Simulation summary

According to r²SCAN, hexagonal Y3IrPd2In3 in P-62m, No. 189 has a calculated bandgap energy of 0.00 eV.
According to r²SCAN, tetragonal La8Rh5Ag in I-4, No. 82 has an average La Bader charge of 1.23 e, an average Rh Bader charge of -1.72 e and an average Ag Bader charge of -1.21 e.
At the r²SCAN+rVV10 level, LaSb in P4/mmm shows an unscreened free-carrier plasma energy ħω_p of 3.58 eV, a minimum Drude plasma frequency over polarization directions of 2.33 eV, a lowest plasmon energy of 9.94 eV, a solar-weighted absorptance of an optically thick sample of 49 %, a luminous transmittance T_lum for a 10 nm thin film of 26 % and a hyperbolic window width of 0.27 eV.
At the r²SCAN level, hexagonal HoPtAs in P63/mmc, No. 194 shows a shear modulus G of 49.4 GPa, an elastic modulus (E) of 131 GPa, a Poisson's coefficient ν of 0.33, a mass per unit volume of 12.2 g cm⁻³, a bulk modulus of 118 GPa and a universal elastic anisotropy index of 0.39.
At the r²SCAN level, CoPt4Cu in P4/mmm shows an elastic tensor component C11 of 430 GPa, an elastic tensor component C12 of 128 GPa, an elastic tensor component C13 of 189 GPa, an elastic tensor component C33 of 300 GPa, an elastic tensor component C44 of 97.9 GPa and an elastic tensor component C66 of 56.9 GPa.
According to r²SCAN, ScMgAu2Ga2 in P-3m1 has a formation energy per atom of -0.62 eV/atom.
According to r²SCAN, the 151Eu Mössbauer spectrum of trigonal EuCrTeO6 in P-31c, No. 163 has an isomer shift (IS) at the Eu site relative to EuF3 of -2.0 mm/s.
At the r²SCAN shifted to the HSE06 gap level, monoclinic NdEr3S6 in P21/m, No. 11 shows a n (λ = 589 nm, E at 7° to a) of 2.64, a n (E ∥ b, λ = 589 nm) of 2.67 and a refractive index n for 589 nm light polarised almost normal to the a–b plane of 2.68.
At the r²SCAN+rVV10 level, FrEuCl3 in I4/mcm shows a m* of holes parallel to the (001) plane of 15 m_0 and a c-axis hole effective mass of 18 m_0.
According to r²SCAN, tetragonal NbCo4Al5 in P4/mmm, No. 123 has a shortest Co–Al bond length of 2.44 Å and a minimum Nb–Nb interatomic distance of 2.84 Å.
According to r²SCAN+rVV10, monoclinic La4SnSbSe2 in P2/m, No. 10 has a shortest La–Se bond length of 3.13 Å, a shortest La–Sn bond length of 3.18 Å and a shortest La–Sb bond length of 3.20 Å.
According to r²SCAN, monoclinic La3Cu8Ga3 in C2/m, No. 12 has an atomic volume of 17.8 A^3/atom.
At the r²SCAN level, rhombohedral Sc2IrAl3 in R-3m, No. 166 shows an unscreened free-carrier plasma energy ħω_p of 4.32 eV, a minimum Drude plasma frequency over polarization directions of 4.22 eV, a lowest plasmon energy of 17.00 eV, a Q_LSP (−ε′/ε″) at 633 nm of 0.20, a solar-weighted absorptance of an optically thick sample of 39 % and a luminous transmittance T_lum for a 10 nm thin film of 30 %.
At the r²SCAN+rVV10 level, monoclinic K3CeAc2Se6 in C2/m, No. 12 shows a distance to the convex hull of 3 meV atom⁻¹, a cohesive energy (E_coh) of 4.65 eV/atom, a mass per unit volume of 4.97 g cm⁻³ and an E_form (SOC) of -2.068 eV/atom.
According to r²SCAN+rVV10, C16H16F3NO4 in P-1 has a mean atoms-in-molecules (AIM) basin volume for C of 8.1 Å³, a mean atoms-in-molecules (AIM) basin volume for H of 6.3 Å³, a mean atoms-in-molecules (AIM) basin volume for O of 15.9 Å³, a mean atoms-in-molecules (AIM) basin volume for N of 10.8 Å³ and a mean atoms-in-molecules (AIM) basin volume for F of 15.0 Å³.
According to r²SCAN, monoclinic Rb2CaCeO4 in P2/m, No. 10 has a mean atoms-in-molecules (AIM) basin volume for Rb of 23.7 Å³, a mean atoms-in-molecules (AIM) basin volume for Ca of 12.3 Å³, a mean atoms-in-molecules (AIM) basin volume for Ce of 16.3 Å³ and a mean atoms-in-molecules (AIM) basin volume for O of 16.4 Å³.